Q: What does HSE06 on r2SCAN geometries give for an O atom (bonded to 1 In, 1 Ga and 2 Zn; 3.13 Å from the defect) at an O vacancy holding two H (charge +2; as one H on metal and a hydroxyl; the missing O was bonded to 1 In, 1 Ga and 1 Zn; nearest metals Ga at 1.8 Å, In at 2.4 Å, Zn at 2.5 Å, Zn at 3.0 Å and Ga at 3.6 Å) in amorphous InGaZnO4 (a-InGaZnO4) (remark: such values missed their lab check; a learned potential made the glass)?
A: The C_Q (e²qQ/h) of ¹⁷O is 3.77 MHz.